Computed values

| compound | functional | work of separation [J/m²] | shortest distance across [Å] | contact potential [eV] |
|---|---|---|---|---|
| Fm-3m Co2FeAl(110) on Fm-3m Pd(110) | r²SCAN+rVV10 | 4.45 | 2.45 | 0.00 |